α-quartz SiO2
functional: DFT (PBE)
remark: doubtful: it includes the strain energy of another functional's geometry
energy difference ΔE with respect to the Cc phase: -13.43 meV/atom

K2TaNbO6 in P4/mmm
functional: r²SCAN+SOC
remark: without LO-TO splitting
top zone-centre optical mode: 827 1/cm

NbMoRuCo in Pmmm, +2.4% (001) biaxial strain
functional: MACE-MPA-0 (machine-learned potential)
volume: 14.8 A^3/atom

Hf3VO8 in C2/m, uniaxially strained by +3% along [010]
functional: CHGNet 0.3.0 (machine-learned potential)
volume: 12.2 A^3/atom

RuNiAl2 in P4mm, uniaxially strained by +1.5% along [001]
functional: DFT-LDA
volume: 12.3 A^3/atom

ScGaAl2N4 in P-42m
functional: GLLB-SC
harmonic mean of the directional hole effective masses: 2.270 m0

ZrPbS in P4/nmm, -4.5% (001) biaxial strain
functional: PET-OMAD-S (machine-learned potential)
volume: 20.0 A^3/atom

Co2Cu in I4/mcm
functional: PET-OMat-S (machine-learned potential)
remark: without LO-TO splitting
top zone-centre optical mode: 398 1/cm

NaCrSe2 in R-3m, constrained to the NaCrS2 lattice
functional: DFT (PBEsol)
largest single-site spin moment (m_max): 2.865 μ_B

Sc3AlO6 in R3
functional: SevenNet-0 (machine-learned potential)
remark: without LO-TO splitting
top zone-centre optical mode: 643 1/cm

Mg5Au in R32
functional: PW91
ΔH_f: -0.21 eV per atom

SnSi4C5 in I-4m2
functional: PET-MAD-S 1.6 (machine-learned potential)
softest optical mode frequency at q = 0 (negative if unstable): 141.5 1/cm

BiSb3Se2Te4, 2D sheet, +0.8% in-plane uniaxial strain perpendicular to the shortest lattice vector
functional: DFT (PBE)
ionization energy: 4.98 eV

trigonal Ge2Sb2Te5, -2.4% biaxial strain in (0001), no Poisson relaxation
functional: rVV10
softest optical mode frequency at q = 0 (negative if unstable): -27.06 1/cm

WC3O8 in C2
functional: DFT (PBEsol)
density ρ: 5.223 g cm⁻³
average nearest-neighbour interatomic distance: 1.433 Å
lattice constant a: 5.528 Å
lattice constant b: 6.017 Å
unit-cell parameter c: 6.651 Å
lattice angle β of the conventional cell: 90.87 °

B1 MgO
functional: HSE06 hybrid DFT
calculated lowest direct band-gap energy E_dir: 6.480 eV
lab value: band gap = 7.8 eV (magnesia)